First-principles data

We ran r²SCAN on a (0001)-oriented Ba1 P2 Pd2 Th1 surface (space group P6₃/mmc, hexagonal) (remark: on (0001), with the saddle 0.70 eV below the gas) and found that its r²SCAN barrier height Eb for dissociative chemisorption of gaseous H₂S is 0.00 eV.
When Cd1 O4 Sc2 (space group Pnma, orthorhombic) is calculated with r²SCAN, the total magnetic moment per atom is 0.0 μB/atom.
When S2 Sb2 Te1 (space group R3m, rhombohedral) is calculated with r2SCAN+rVV10, the ρ is 5.36 g/cm³, the formation energy ΔEcp relative to the most competing phases is 45 meV atom⁻¹ and the E_coh is 3.04 eV/atom.
We ran band alignment in G0W0 (on r2SCAN's bands) on a (112̄0)-oriented T2-MgAl₂C₂ surface and found that its IP (G0W0) is 5.51 eV and its EA (G0W0) is 2.72 eV.
We ran r²SCAN on an interstitial N atom (Nᵢ) in Ge64 Pd1 (space group R3̄m, rhombohedral) and found that its binding energy for single-N insertion is -1.72 eV, its relaxation volume Ω_rel of an interstitial nitrogen atom is 15.6 Å3 and its N-induced change in net cell magnetic moment (one atom added) is 0.00 μB.
We ran r²SCAN on In1 Ir2 O6 (space group P2₁/m, monoclinic) and found that its maximum local magnetic moment is 0.20 μB, its net magnetization is 0.00 T and its energy change from FM to the most stable non-FM ordering is -4 meV per magnetic atom.
As measured, AgGaSe2 (I-42d) has a band gap of 1.83 eV (chalcopyrite, 300 K). We ran HSE on chalcopyrite AgGaSe₂ and found that its calculated E_gap is 1.4 eV.
When Ag2 Se2 Sr1 (space group P3̄m1, trigonal) is calculated with r²SCAN, the electronic dielectric permittivity εel (r2SCAN meta-GGA) is 7.03.
We ran r²SCAN on the neutral O vacancy (VO) in Ge1 O8 Zr3 (space group P4̄3m, cubic) and found that its net moment change per monovacancy (ΔM_vac) is 0.00 μB.
When K1 Sc4 Te6 (space group Cmcm, orthorhombic) is calculated with r2SCAN+rVV10, the elongation of the Wulff shape is 1.01, the degree of flatness of the equilibrium particle shape is 1.113, the surface area fraction of the dominant form on the equilibrium crystal shape is 40 %, the area-averaged γ of the equilibrium crystal shape (ECS) is 0.49 J m-2, the 5 nm particle formation energy is -1.264 eV/atom and the Wulff shape sphericity Ψ is 0.87.
When ScVB4 (space group P6/mmm) is calculated with r²SCAN, the atomic volume is 9 Å³/atom.
We ran r²SCAN on Cd2Ga2O5 (space group R3m) and found that its calculated smallest direct gap is 0.42 eV.
When Cs2BaP2O7 (space group P21/c) (gap: G0W0, wavelength: 589, thickness: 500) is calculated with r2SCAN+rVV10 with independent particles and G0W0's gap, the polarization anisotropy of the absorption onset is 0.34 eV, the α at λ = 589 nm is 0.00 per μm, the photovoltaic efficiency limit for an absorber thickness of 500 nm is 0.0 %, the independent-particle electronic dielectric constant is 2.51 and the constringence is 89.3.
When a (101)-oriented As4 Ge1 Si1 Zn2 surface (space group I4̄, tetragonal) is calculated with r2SCAN+rVV10, the surface energy γ is 0.9 J m-2.
We ran HSE on Mn16AuCr7O32 (space group P-1) and found that its calculated E_gap is 2.3 eV.
We ran r²SCAN on Al1 Cu1 Hg2 Te4 (space group I4̄2m, tetragonal) (elements: metals) and found that its minimum swap energy ΔE_swap over pairs of unlike atoms is 0.08 eV.